Simulation summary

Calculations on interstitial Si in zinc-blende CdS (F-43m) with r2SCAN yield a r_min(Si–S), charge state q = 0 of 2.05 Å.